Computed values

compound, symmetry, case, functional, remark, result
MgGa₂Te₄, "I4̄, no. 82", -, r²SCAN+rVV10, -, rms displacement along one axis at 0 K (Mg) 0.063 Å; rms displacement along one axis at 0 K (Ga) 0.047 Å; rms displacement along one axis at 0 K (Te) 0.042 Å
Ba₂YInTe₅, "Cmc2₁, no. 36", conduction electrons, r²SCAN + spin-orbit coupling, "The undoped crystal's own electrons and holes change the coefficient by 10 μV/K or more up to 10¹⁸ per cm³ at 900 K, and the second set's often at heavier doping and lower temperature too. Those values hang on the gap, and on giving electrons and holes the same relaxation time. r2SCAN usually makes a gap too narrow. HSE06 gives these bands a gap of 1.14 eV", highest power factor over relaxation time (300 K) 3.7 ×10¹⁰ W/(m K² s); highest power factor over relaxation time (600 K) 9.7 ×10¹⁰ W/(m K² s); highest power factor over relaxation time (900 K) 16 ×10¹⁰ W/(m K² s)
Hf₂Ge, "I4/mcm, no. 140", -, r2SCAN meta-GGA, -, electron phonon coupling lambda 0.31; three lowest branches share of lambda 16 %; superconducting temperature 0.00 K; superconducting temperature anisotropic 0.00 K; Sommerfeld coefficient with phonon enhancement 3.9 mJ/(K² mol of formula units); states of both spins at Fermi level 0.42 per eV per atom
Cu₃Si (tricopper silicide), "Cmmm, no. 65", -, r2SCAN meta-GGA, -, plasma energy (a) 7.4 eV; plasma energy (b) 7.9 eV; plasma energy (c) 8.3 eV
YMoN3, P21/m, at 600 K, r2SCAN meta-GGA, -, frequency below which heat is carried (50%) 71 cm-1; frequency below which heat is carried (90%) 182 cm-1
A15 Ta₃Sb, -, conduction electrons, r²SCAN + spin-orbit coupling, "The undoped crystal's own electrons and holes change the coefficient by 10 μV/K or more up to 10²¹ per cm³ at 300 K, up to 10²¹ at 600 K and up to 10²¹ at 900 K, and the second set's often at heavier doping and lower temperature too. Those values, of which some even have their sign reversed, hang on the overlap, and on giving electrons and holes the same relaxation time. HSE06 gives these bands no gap", highest power factor over relaxation time (300 K) 0.99 ×10¹⁰ W/(m K² s); highest power factor over relaxation time (600 K) 2.9 ×10¹⁰ W/(m K² s); highest power factor over relaxation time (900 K) 3.9 ×10¹⁰ W/(m K² s)
K2ZnSi2O6, C2221, -, r2SCAN meta-GGA, -, strongest Raman line 407 cm-1; strongest Raman line percent of area 23; strongest Raman line efficiency 21 ×10⁻⁹ per cm per sr; total Raman efficiency 91 ×10⁻⁹ per cm per sr; mean electronic permittivity 2.55
Ag₂ZrTe₃, "C2/m, no. 12", conduction electrons, HSE06 + spin-orbit coupling, -, Seebeck coefficient at 900 K (doping 1e+18 per cm³) -114 μV/K; Seebeck coefficient at 900 K (doping 1e+19 per cm³) -435 μV/K; Seebeck coefficient at 900 K (doping 1e+20 per cm³) -268 μV/K; Seebeck coefficient at 900 K (doping 1e+21 per cm³) -81 μV/K
CaZnGe, "P6̄m2, no. 187", -, r²SCAN + spin-orbit coupling, "The undoped crystal's own electrons and holes change the coefficient by 10 μV/K or more up to 10²¹ per cm³ at 300 K, up to 10²¹ at 600 K and up to 10²¹ at 900 K, and the second set's often at heavier doping and lower temperature too. Those values, of which some even have their sign reversed, hang on the overlap, and on giving electrons and holes the same relaxation time. r2SCAN can close a real gap. HSE06 gives these bands no gap", "undoped Seebeck coefficient (a, 300 K) -6 μV/K; undoped Seebeck coefficient (a, 600 K) -1 μV/K; undoped Seebeck coefficient (a, 900 K) 9 μV/K; undoped Seebeck coefficient (c, 300 K) -42 μV/K; undoped Seebeck coefficient (c, 600 K) -56 μV/K; undoped Seebeck coefficient (c, 900 K) -53 μV/K"
CaAu, "Cmcm, no. 63", -, r2SCAN meta-GGA, without LO-TO splitting, top optical phonon 192 cm-1
Mg₂NiO₃, "P3̄m1, no. 164", -, r²SCAN+U, without LO-TO splitting, top optical phonon 644 cm-1
YSiF₇, "P2₁, no. 4", -, r2SCAN meta-GGA, -, vibrational free energy (50 K) 66 meV/atom; vibrational free energy (100 K) 65 meV/atom; vibrational free energy (200 K) 56 meV/atom; vibrational free energy (298 K) 39 meV/atom; vibrational free energy (600 K) -48 meV/atom; vibrational free energy (1000 K) -218 meV/atom
BaBr₂·2H₂O, "C2/c, no. 15", -, r2SCAN meta-GGA, -, nearest neighbours (O–H) 0.98 Å; nearest neighbours (H–Br) 2.38 Å; nearest neighbours (Ba–O) 2.80 Å
MgRuSbO₆, "P4₂nm, no. 102", -, r2SCAN meta-GGA, -, vibrational free energy (50 K) 75 meV/atom; vibrational free energy (100 K) 74 meV/atom; vibrational free energy (200 K) 68 meV/atom; vibrational free energy (298 K) 55 meV/atom; vibrational free energy (600 K) -19 meV/atom; vibrational free energy (1000 K) -171 meV/atom
CaCr2Se4, P2/m, -, r2SCAN meta-GGA, -, highest phonon frequency 285 cm-1; highest longitudinal phonon frequency at gamma 284 cm-1; mean phonon frequency 171 cm-1; Debye temperature of the mean phonon frequency 328 K; widest phonon gap 0 cm-1; zero point energy 31.8 meV/atom
Al3O4F, Cc, -, r2SCAN meta-GGA, -, switching barrier upper bound 197 meV/atom; polar well depth upper bound 72.6 meV/atom; ideal switching field upper bound 65.1 MV/cm; non-polar reference's energy above the crystal 197 meV/atom
FeScF₆, "R3̄, no. 148", 300 K, r²SCAN+U, -, lattice thermal conductivity 4.5 W/(m K); isotopically pure lattice thermal conductivity 4.5 W/(m K); lattice thermal conductivity in 100 nm grains 4.1 W/(m K); lattice thermal diffusivity 1.8 mm²/s; isochoric heat capacity 2.46 MJ/(m³ K); heat capacity weighted anharmonic linewidth percent of frequency 3.3
CuBr2, C2/m, -, r²SCAN+rVV10, without LO-TO splitting, top optical phonon 244 cm-1
Mn₂As (dimanganese arsenide), "P4/nmm, no. 129", -, r2SCAN meta-GGA, -, mean phonon frequency (Mn) 158 cm-1; mean phonon frequency (As) 162 cm-1
ZnInGaTe2Se2, P1, electrons, r²SCAN + spin-orbit coupling, -, Seebeck coefficient at 900 K (doping 1e+18 per cm³) -479 μV/K; Seebeck coefficient at 900 K (doping 1e+19 per cm³) -294 μV/K; Seebeck coefficient at 900 K (doping 1e+20 per cm³) -164 μV/K
AgCuGa2O4, P-6m2, -, r2SCAN meta-GGA, without LO-TO splitting, top optical phonon 741 cm-1
Ga₂O(PO₄), "P1̄, no. 2", 600 K, r2SCAN meta-GGA, -, cubic forces at classical thermal displacements percent of harmonic 18; four phonon percent of heat carrying phonons scattering 29; tunnelling percent of conductivity 39
Ti3TaN4, Pm-3m, Ta 4f7/2 core level, HSE06 hybrid DFT, -, binding energy from the Fermi level 23.93 eV
CrVMoO₇, "P1̄, no. 2", -, r²SCAN+U and HSE06, -, electronic permittivity 4.02; ionic permittivity 3.97; refractive index 2.00; birefringence 0.132; reflectance below the gap 0.112; electronic polarisability 16.7 Å³ per formula unit